Within B3LYP-D4/C-PCM, the first transition state in the aqueous cleavage of the Si-O bond of Si(OSi(OH)3)(OH)2-OSi(OH)3 (a cluster model of SiO2) by HF with H3O⁺ (3 further explicit waters, etchant at 1 mol/L, its parts already together, associative path; at this point: Si-F forms and H transfer) is found to have a Si-O distance (bond to the leaving group) of 1.629 Å, a magnitude of the imaginary frequency of 185 cm-1, a Si-F distance (forming bond) of 2.103 Å and an angle between the forming bond and the bond to the leaving group of 84 degrees.

Within r²SCAN-D4//ωB97X-D3(BJ), the gas-phase dissociative ionization e⁻ + GeH2(iBu) → GeH(iBu) + H⁺ + 2 e⁻ (remark: not checked against measurements) is found to have a thermochemical threshold energy at 0 K of 16.14 eV.

Within HSE06 ΔSCF on r²SCAN+rVV10 geometries, a surface Hf atom (bonded to 4 O, and to O of the adsorbate; 0.8 Å below the adsorbate-free surface's top heavy atom) beside intact adsorbed acetic acid on bare monoclinic HfO2(001) (coverage 0.95 per nm²) (remark: its lab check passed, but had no case like this; the surface is metastable, as it has a lower form; its calibration, in a metal, may not carry over; at best metastable, as a reacted form is lower; a bond of the surface opens; less sure for a transition metal in a compound) is found to have a core-level Hf 4f7/2 binding energy (from the vacuum level of the adsorbate-free surface, calibrated to one measured line) of 21.93 eV.

the gas-phase bond fission of NbF₂Cl₂ yielding NbFCl₂ + F was studied in CCSD(T)//ωB97X-D3(BJ) (remark: not checked against measurements), where its bond dissociation energy at 0 K equals 5.56 eV.

Interstitial iron atom at a 90° Shockley partial dislocation in Si (Fd-3m, #227) (Burgers vector 1/6⟨112⟩, line along ⟨110⟩, glide plane (111), core structure: glide set, with the double-period reconstruction, one defect per 15.4 Å of line) was studied in HSE06 on r²SCAN geometries (remark: the same calculation in r2SCAN missed its lab check), where its binding energy to the dislocation (positive if they attract, Fermi level 0.09 eV above the valence band) equals 0.16 eV and its binding energy to the dislocation (positive if they attract, Fermi level 0.97 eV above the valence band) equals 0.18 eV.

Within scalar-relativistic Hartree-Fock, an isolated pair of neutral Cr and Ir atoms (lowest electronic state found, head-on collision, by centre-of-mass energy) (remark: not checked against measurements; lacks spin-orbit coupling, which matters here) is found to have a distance of closest approach (at 3 eV) of 1.939 Å, a distance of closest approach (at 10 eV) of 1.596 Å, a distance of closest approach (at 30 eV) of 1.322 Å and a distance of closest approach (at 100 eV) of 1.071 Å.

Within a collision-limit estimate on PBE0-D3(BJ), the gas-phase reaction SbH2Me → SbH2 + Me (remark: not checked against measurements) is found to have a log10 of an upper bound on the high-pressure rate constant in s⁻¹ (200 °C) of -8.3, a log10 of an upper bound on the high-pressure rate constant in s⁻¹ (300 °C) of -3.8 and a log10 of an upper bound on the high-pressure rate constant in s⁻¹ (400 °C) of -0.7.

Within rev-vdW-DF2, the band of the symmetric N-C stretch of CH3 bonded to N (mixed with the rock of CH3 bonded to N; one mode per cell) at the reacting site after the step N-H* + SiMe2(NMe2)2 → N-SiMe2(NMe2)* + HNMe2 on β-Si₃N₄(0001) with 6.0 NH₂/nm² and 6.0 NH/nm² (simulation cell of 1.5 nm²) (remark: such values missed their lab check in r2SCAN+rVV10; the product may have lower forms) is found to have a harmonic wavenumber of 963 cm-1.